DFT results

We ran LDA on C8H6N2O2Se4 (P-1) (remark: doubtful) and found that its CBM effective mass is 0.60 m0.

When ScMnGe (P4/nmm) is calculated with RPA@PBEsol (remark: doubtful: it includes the strain energy of another functional's geometry), the formation energy is -0.62 eV atom⁻¹.

We ran r2SCAN on AuAs3O8 (C2/m) (remark: doubtful) and found that its average Au-site bond length (2 nearest neighbors) is 2.024 Å.

When CdCo2AsP (I4mm) is calculated with r2SCAN, the magnetic moment per atom is 0.25 μB/atom.

We ran HSE06 on PdSiS (Pca21) and found that its calculated energy band gap is 0.84 eV.

When La6CuAgAl6Si4 (P-62m) is calculated with r2SCAN, the formation energy is -0.58 eV atom⁻¹.

We ran HSE06 on NbV3 (P4/nmm) and found that its density of states within about 0.2 eV of the Fermi energy is 1.025 states/eV per atom.

When Pd6Cd (R-3) is calculated with PBEsol, the atomic volume is 15.2 Å³/atom.

When Pb7SSe4Te2 (R-3m) (-0.8% uniaxial strain along [11-20]) is calculated with r2SCAN, the atomic volume is 30.4 Å³/atom.

We ran r2SCAN on HfZrCr6N8 (Fmmm) (remark: not the ground state) and found that its mass density is 7.288 g cm⁻³, its ⟨d_NN⟩ is 2.107 Å, its a is 6.116 Å, its unit-cell parameter b is 8.614 Å, its unit cell dimension c is 12.00 Å and its average Cr-site bond length (6 nearest neighbors) is 2.134 Å.

We ran PET-OMat-S (machine-learned potential) on Fe4Co4SiGe3 (Cm) and found that its compression modulus is 155 GPa.

When TiWNbC3 (P3m1) is calculated with mBEEF, the atomic volume is 10.4 Å³/atom.

We ran PET-OMat-S (machine-learned potential) on ScCrMo4 (C2/m) (remark: without LO-TO splitting) and found that its maximum zone-center phonon frequency (no LO-TO splitting) is 291 cm-1.

When RuCo3Ag (R3m) is calculated with rSCAN, the density of states within about 0.2 eV of the Fermi energy is 0.802 states/eV per atom, the spin polarisation near the Fermi level is -33.96 % and the highest spin magnetic moment among all atomic sites is 2.012 μ_B.

When magnesium titanium trioxide (P4mm) is calculated with LDA, the calculated energy band gap is 2.83 eV. In experiments on MgTiO3 (geikielite, R-3), the band gap is 3.7 eV.

When CrGeAl2 (I4/mmm) (at 15 GPa) is calculated with PBEsol+DMFT, the max. long-lived d moment (PM state) is 1.352 μ_B and the highest instantaneous on-site magnetic moment of the d electrons is 2.254 μ_B.

We ran r2SCAN on Al5MoRh4 (P4/mmm) (on the lattice of Ti5MoRh4) and found that its elastic stiffness coefficient c13 is 93.86 GPa, its elastic stiffness coefficient c33 is 259.5 GPa, its elastic stiffness coefficient c44 is 84.42 GPa, its highest spin magnetic moment among all atomic sites is 1.125 μ_B and its Poisson's ratio from the Hill-averaged bulk and shear moduli is 0.317.

We ran r2SCAN on LiCuVF6 (P312) (remark: doubtful) and found that its density of states within about 0.2 eV of the Fermi energy is 0.394 states/eV per atom, its spin polarisation near the Fermi level is 100 % and its highest spin magnetic moment among all atomic sites is 1.591 μ_B.

When CdHgOTe (P-4) (-1.5% biaxial strain in the (001) plane) is calculated with r2SCAN, the atomic volume is 24.4 Å³/atom.

When LaPtAlGe (Cmcm) is calculated with PBEsol, the atomic volume is 20.6 Å³/atom.

When Y2Hg2In (P4/mbm) is calculated with HSE06, the density of states within about 0.2 eV of the Fermi energy is 0.462 states/eV per atom.

When monoclinic hafnium(IV) oxide (P21/c) is calculated with PBEsol, the energy relative to the fluorite phase is -69.45 meV/atom.

When Pd3Si4 (C2/m) (-1% biaxial strain in the (001) plane) is calculated with r2SCAN, the maximum distance from Si to its first-shell neighbors is 2.771 Å and the out-of-plane strain ε_⊥ for the (001) orientation is 1.230 %.

We ran HSE06+D3(BJ) on NbMoWReSe8 (Pmm2) (+1.5% biaxial strain in the (010) plane, other dimensions held) and found that its density of states within about 0.4 eV of the Fermi energy is 0.260 states/eV per atom, its E_strain is 5.428 meV/atom and its ⟨σ_∥⟩ (tension positive) is 3.088 GPa.